Calculated properties

hcp magnesium [P6$_{3}$/mmc], -3.6% biaxial strain in the (11-20) plane by DFT (PBEsol) -> density of states N(E) averaged over approximately E$_{F}$ ± 0.2 eV 0.390 states/eV per atom, mean in-plane stress σ$_{∥}$ (positive = tensile) -2.236 GPa
HfN$_{2}$V [P$\bar{6}$m2] by TPSS -> calculated E$_{gap}$ 0.0 eV
FeAsS [P21/c], -2.25% biaxial strain in the (001) plane, other dimensions held by hybrid DFT (HSE06) (remark: doubtful: the k-points may have missed a band edge, or a crossing of bands) -> calculated E$_{gap}$ 1.6 eV; vs experiment: unstrained FeAsS (P21/c): band gap = 0.78 eV
HfSi$_{2}$Zr [Pm] by DFT (PBEsol) -> ΔE$_{f}$ -1.0 eV/atom
PdSe2 [Pa-3], -0.8% biaxial strain in the (111) plane by r²SCAN+rVV10 -> density of states N(E) averaged over approximately E$_{F}$ ± 0.4 eV 0.546 states/eV per atom
Fe$_{5}$La$_{3}$O$_{14}$Zr [P321] by PBE+U -> magnetic moment 0.2 μB/atom
GaIn$_{3}$P$_{4}$ [P$\bar{4}$m2], +0.8% biaxial strain in the (001) plane by MACE-MPA-0+D3(BJ) (machine-learned potential) (remark: without LO-TO splitting) -> top zone-centre optical mode 342 cm^-1
AgF$_{2}$Li [C2/m] by SevenNet-0 (machine-learned potential) -> ΔE$_{f}$ -1.9 eV/atom